Calculated properties

SrAg3Au2 (P4/nmm) by r2SCAN+rVV10 -> density 9.87 g/cm³, cohesive energy 3.32 eV/atom, states at Fermi level 0.322 per eV per atom
BaCuSeCl (P4/nmm, #129) by r²SCAN -> net moment 0.00 μB/atom
LiNiScWO₆ (R3, #146) by HSE -> energy of formation -2.43 eV/atom
MoReP₂ (Pmc2₁, #26) by revTPSS -> energy of formation -0.46 eV/atom
ZnSc₄Hf(AsO₄)₆ (Imm2, #44), (010)-oriented surface by r²SCAN -> surface energy 0.69 J/m2
Cu₂NiIn (Pmmn, #59) by r²SCAN -> volume 13.3 Å³/atom
Rb₂SiBr₄ (P2₁/m, #11), (10-1)-oriented surface by r²SCAN -> surface energy 0.09 J/m2
CdZn₂Sn₃N₆ (Pna2₁, #33) by the study of doping limits (r2SCAN+rVV10, against HSE06's band edges) -> n-type doping limit below the conduction-band bottom -1.45 eV, p-type doping limit above the valence-band top 1.39 eV
W₂SiSe₆ (Aem2, #39) by r²SCAN -> energy of formation -0.57 eV/atom
K₁₆PdTi₁₅S₄₀ (P1, #1) by r2SCANh -> energy of formation -1.51 eV/atom
Sc₃Mn₁₈Sn₁₉ (Cm, #8) by r²SCAN -> volume 20.4 Å³/atom
B2 TiRe, (211)-oriented surface by r²SCAN -> work function 4.11 eV